formula	symmetry	theory	bare plasma frequency ω_pl [eV]	square root of the mean-square Fermi velocity [×10⁵ m/s]	ρλ [×10⁻¹⁶ Ω m²]	minimum plasma frequency [eV]	max. plasma freq. [eV]	resistivity × MFP along the best axis [×10⁻¹⁶ Ω m²]
Ba3Rh4Sb4 (barium rhodium antimonide)	Immm, no. 71	r2SCAN+rVV10	2.69	3.35	24.8	1.30	3.50	15.2
intermetallic Ti2Nb3Mo2	C2/m, no. 12	r2SCAN meta-GGA	4.66	3.51	8.74	3.70	5.57	5.94